{"formula": "TiWCrC3", "sg": "P3m1", "case": "on the lattice of TiWTaC3", "xc": "DFT-r2SCAN", "avg. NN distance r_NN [angstrom]": 2.171, "mean Cr-site bond distance (CN = 6) [angstrom]": 2.177}